First-principles data

transition-state theory on r2SCAN+rVV10 with PBEsol's prefactor run on Cu monomer at a close-packed step on V(110) (remark: this method missed its lab check on barriers) finished: hop frequency per pathway along the bottom of the step at 25 °C = 2e+08 s⁻¹, hop frequency per pathway along the bottom of the step at 100 °C = 1.3e+09 s⁻¹, hop frequency per pathway along the bottom of the step at 250 °C = 1.2e+10 s⁻¹, hop frequency per pathway along the bottom of the step at 400 °C = 3.8e+10 s⁻¹
transition-state theory on r2SCAN+rVV10 with PBEsol's prefactor run on single nickel adatom at the B-type step edge, with its triangular microfacet, on platinum (111) (remark: this method missed its lab check on barriers; the slab's magnetism may be an artefact) finished: hop frequency per pathway along the bottom of the step at 25 °C = 3.3e+06 s⁻¹, hop frequency per pathway along the bottom of the step at 100 °C = 4.8e+07 s⁻¹, hop frequency per pathway along the bottom of the step at 250 °C = 1e+09 s⁻¹, hop frequency per pathway along the bottom of the step at 400 °C = 5.6e+09 s⁻¹
transition-state theory on PBEsol run on Zn monomer at a close-packed step on Rh(100) (remark: the same calculation in r2SCAN+rVV10 missed its lab check on barriers) finished: hop frequency per pathway along the bottom of the step at 25 °C = 18000 s⁻¹, hop frequency per pathway along the bottom of the step at 100 °C = 860000 s⁻¹, hop frequency per pathway along the bottom of the step at 250 °C = 7.2e+07 s⁻¹, hop frequency per pathway along the bottom of the step at 400 °C = 8.3e+08 s⁻¹
transition-state theory on PBEsol run on single aluminum adatom at the B-type step edge, with its triangular microfacet, on ruthenium (0001) (remark: the same calculation in r2SCAN+rVV10 missed its lab check on barriers) finished: hop frequency per pathway along the bottom of the step at 25 °C = 1.2e+07 s⁻¹, hop frequency per pathway along the bottom of the step at 100 °C = 1.5e+08 s⁻¹, hop frequency per pathway along the bottom of the step at 250 °C = 2.6e+09 s⁻¹, hop frequency per pathway along the bottom of the step at 400 °C = 1.3e+10 s⁻¹
transition-state theory on r2SCAN+rVV10 run on Cr monomer at a close-packed step on W(110) (remark: this method missed its lab check on barriers; functionals disagree on its spin; the slab's magnetism may be an artefact) finished: hop frequency per pathway along the bottom of the step at 25 °C = 1.7e+06 s⁻¹, hop frequency per pathway along the bottom of the step at 100 °C = 3.1e+07 s⁻¹, hop frequency per pathway along the bottom of the step at 250 °C = 8.3e+08 s⁻¹, hop frequency per pathway along the bottom of the step at 400 °C = 5.1e+09 s⁻¹
transition-state theory on PBEsol with r2SCAN+rVV10's prefactor run on a single Zn adatom at an A step (with a square microfacet) of Ag(111) (remark: the same calculation in r2SCAN+rVV10 missed its lab check on barriers) finished: hop frequency per pathway along the bottom of the step at 25 °C = 9.6e+06 s⁻¹, hop frequency per pathway along the bottom of the step at 100 °C = 1.3e+08 s⁻¹, hop frequency per pathway along the bottom of the step at 250 °C = 2.5e+09 s⁻¹, hop frequency per pathway along the bottom of the step at 400 °C = 1.3e+10 s⁻¹
transition-state theory on r2SCAN+rVV10 with RPBE's prefactor run on a single Ti adatom at a close-packed step of fcc Co(100) (remark: this method missed its lab check on barriers) finished: hop frequency per pathway along the bottom of the step at 25 °C = 2.4e+10 s⁻¹, hop frequency per pathway along the bottom of the step at 100 °C = 6e+10 s⁻¹
transition-state theory on RPBE with r2SCAN+rVV10's prefactor run on single Zr adatom at an A step (with a square microfacet) of Ir(111) (remark: the same calculation in r2SCAN+rVV10 missed its lab check on barriers) finished: hop frequency per pathway along the bottom of the step at 25 °C = 380 s⁻¹, hop frequency per pathway along the bottom of the step at 100 °C = 38000 s⁻¹, hop frequency per pathway along the bottom of the step at 250 °C = 7.2e+06 s⁻¹, hop frequency per pathway along the bottom of the step at 400 °C = 1.3e+08 s⁻¹